Computed values

t-HfO$_{2}$:Pr (P42/nmc) with 18.8% Pr on the cation sublattice and 4.69% charge-compensating V_O on the O sublattice, stress-free, one quasi-random Hf26Pr6O61 cell by r2SCAN+rVV10 (remark: the tetragonal cell is distorted, and is tetragonal only on average; nearer to cubic than to tetragonal) → mean Bader charge of Pr 2.23 e, mean Bader charge of Hf 2.72 e, mean Bader charge of O -1.38 e
polar orthorhombic (Pca21) Hf0.5Zr0.5O2 with Pr on 12.5% of the cation sites and compensating vacancies on 3.12% of the O sites, stress-free, one quasi-random Hf14Zr14Pr4O62 cell by r2SCAN+rVV10 → mean Bader charge of Pr 2.22 e, mean Bader charge of Hf 2.72 e, mean Bader charge of Zr 2.68 e, mean Bader charge of O -1.36 e